Calculations on Cd1 Mg2 O4 Zn1 (space group P4mm, no. 99) with PBE yield a mean electron effective mass of 0.24 m_e. With PBE, we obtain for ordered Sn0.125Si0.375Ge0.5 (space group P-4m2, no. 115) (under uniaxial strain of +1.6% in the [001] direction, other dimensions fixed) (remark: doubtful: the gap is so narrow that the bands may be inverted) a mean electron effective mass of 0.13 m_e. Calculations on Cl1 K1 O3 (space group Pnma, no. 62) (sheared by +2.25% between the [001] and [100] axes) with GLLB-SC (remark: doubtful) yield a mean electron effective mass of 3.28 m_e. With PBEsol, we obtain for Cl2 Li5 P1 S4 (space group Amm2, no. 38) ((001)-plane biaxial strain: +1%, cell clamped out of plane) a mean electron effective mass of 1.25 m_e. Calculations on ordered AlAs0.5Sb0.5 (space group P-4m2, no. 115) with PBE yield a mean electron effective mass of 0.11 m_e. With PBEsol, we obtain for Nb1 O5 Ta1 (space group P2/m, no. 10) (+2.25% (001) biaxial strain) a mean electron effective mass of 1.16 m_e. With PW91, we obtain for Os1 Sb1 Se1 (space group P2_1/c, no. 14) (+2.4% (001) biaxial strain) (remark: doubtful) a mean electron effective mass of 0.61 m_e. Calculations on Al1 N8 Sc4 Y3 (space group Pm, no. 6) with PBE (remark: doubtful: the gap is so narrow that the bands may be inverted) yield a mean electron effective mass of 0.23 m_e. With GLLB-SC, we obtain for a sheet of W3S5Se (+0.75% uniaxial strain along a shortest lattice vector) a mean electron effective mass of 0.30 m_e. With PBE, we obtain for a two-dimensional (2D) nanosheet of Br3 In1 a mean electron effective mass of 0.66 m_e. With PBEsol, we obtain for Cs2RbPb3I9 (space group P-3m1) a mean electron effective mass of 0.17 m_e. With PW91, we obtain for Al2 As1 In1 P2 (space group P3m1, no. 156) (remark: doubtful) a mean electron effective mass of 0.13 m_e. With rev-vdW-DF2, we obtain for ordered PbS0.5Se0.5 (space group Amm2, no. 38) a mean electron effective mass of 0.15 m_e. Calculations on a two-dimensional (2D) nanosheet of ordered GeS0.5Se0.5 (under an in-plane biaxial strain of +2.4%) with revTPSS (remark: doubtful) yield a mean electron effective mass of 0.23 m_e. With PBEsol, we obtain for Ca2 O9 Sr1 Ti3 (space group Amm2, no. 38) a mean electron effective mass of 0.65 m_e. With GFN1-xTB (tight binding), we obtain for ordered MoS0.5Se1.5 (space group P3m1, no. 156) (+1% (0001) biaxial strain) (remark: doubtful: it relaxed to a cell whose proportions differ from the given one's by over 8%) a mean electron effective mass of 0.88 m_e. Calculations on In3BN4 (space group P3m1) with r²SCAN yield a mean electron effective mass of 0.08 m_e. Calculations on K1 La1 O6 Sn2 (space group P4/mmm, no. 123) with vdW-DF-cx yield a mean electron effective mass of 0.19 m_e. With PBEsol, we obtain for Mg2 O3 Zn1 (space group P-3m1, no. 164) (uniaxially strained by +2% along [0001]) a mean electron effective mass of 0.29 m_e. With r²SCAN, we obtain for F4 Li1 Mg1 Rb1 (space group P4/mmm, no. 123) (at 8 GPa) a mean electron effective mass of 0.59 m_e. With PBEsol, we obtain for Al3 Cd2 Ga1 S8 (space group C2, no. 5) (+3% (010) biaxial strain) a mean electron effective mass of 0.24 m_e. With PBEsol, we obtain for PbFCl-type SrFI a mean electron effective mass of 0.38 m_e. Calculations on a two-dimensional (2D) nanosheet of S8 Sn3 Zr1 (uniaxial strain of +0.75% in the sheet plane, transverse to the shortest primitive vector) with PBE yield a mean electron effective mass of 0.38 m_e. Calculations on a two-dimensional (2D) nanosheet of Bi2 Se1 Te2 with r²SCAN yield a mean electron effective mass of 0.11 m_e. Calculations on O2 Pb1 Se1 Zr1 (space group P4mm, no. 99) (+1% (100) biaxial strain) with GLLB-SC (remark: doubtful) yield a mean electron effective mass of 0.54 m_e. With PBE, we obtain for Br2 Cs1 I1 Pb1 (space group Pmmm, no. 47) a mean electron effective mass of 0.55 m_e. Calculations on Ba1 Hf1 O6 Sr1 Zr1 (space group P2/m, no. 10) (at 4 GPa) with RPBE (remark: doubtful: the result may have an error that comes from the set-up or the analysis) yield a mean electron effective mass of 0.51 m_e. Calculations on Hf1 Mg4 O8 Si1 (space group C2/m, no. 12) (at 12 GPa) with PBE yield a mean electron effective mass of 0.46 m_e. Experiment gives unstrained SiC (phase not stated) an electron mass of 0.6 m_e (mean value). Calculations on 2H-SiC (space group P63mc) (-0.75% uniaxial strain along [11-20]) with PBEsol yield a mean electron effective mass of 0.35 m_e. With PBE, we obtain for Ca1 Pb1 Se2 (space group R-3m, no. 166) a mean electron effective mass of 0.21 m_e. With PBEsol, we obtain for Al5 Ga1 N3 P3 (space group Cm, no. 8) (-1% (001) biaxial strain) a mean electron effective mass of 0.27 m_e. Calculations on Ca3 O6 S1 (space group P2_1/m, no. 11) with LDA yield a mean electron effective mass of 0.55 m_e.